Calculations on Sc on Si's site next to Si on C's site in 4H-SiC [P63mc] (4H polytype, charge +3, Cs symmetry) with HSE06 at r²SCAN's lattice yield an average distance between the defect Si atom and 3 neighboring C atoms of 1.859 angstrom.